Computed values

[r2SCAN+rVV10 shifted to the HSE06 gap] C8H10Cl2N6Zn (C2/c): refractive index n for 589 nm light polarised almost normal to the a–b plane = 1.69, refractive index nb at 589 nm = 1.95, 589 nm refractive index along an indicatrix axis inclined at 9° to a = 1.97
[r2SCAN+rVV10 shifted to the HSE06 gap] C13H11Cl2NO2S (P-1): n (λ = 589 nm, E at 41° to c) = 1.64, refractive index at 589 nm in a direction 53° from the b axis = 1.89, 589 nm refractive index along an indicatrix axis inclined at 15° to a = 2.01
[r2SCAN shifted to the HSE06 gap] SrAlTaO5 (C2/c): refractive index nb at 589 nm = 1.89, RI at 589 nm (almost normal to the bc plane) = 1.90, n (λ = 589 nm, E at 8° to c) = 1.92
[r2SCAN+rVV10 shifted to the HSE06 gap] C24H22CuN4O8 (P-1): 589 nm refractive index along an indicatrix axis inclined at 30° to a = 1.60, n (λ = 589 nm, E at 43° to c) = 1.73, refractive index at 589 nm in a direction 40° from the b axis = 1.86
[r2SCAN+rVV10 shifted to the HSE06 gap] C18H38FeN14Ni (P-1): n (λ = 589 nm, E at 35° to c) = 1.68, 589 nm refractive index along an indicatrix axis inclined at 40° to a = 1.68, refractive index at 589 nm in a direction 31° from the b axis = 1.69
[r2SCAN shifted to the HSE06 gap] ScCuTeO6 (P4_2nm): ordinary refractive index at 589 nm = 2.99, c-axis refractive index at 589 nm = 2.84
[r2SCAN+rVV10 shifted to the HSE06 gap] C18H36La2O18S6 (P-1): 589 nm refractive index along an indicatrix axis inclined at 32° to a = 1.64, refractive index at 589 nm in a direction 12° from the b axis = 1.75, n (λ = 589 nm, E at 14° to c) = 1.77
[r2SCAN shifted to the HSE06 gap] Sm2O2Te (I4/mmm): ordinary refractive index at 589 nm = 2.77, c-axis refractive index at 589 nm = 2.46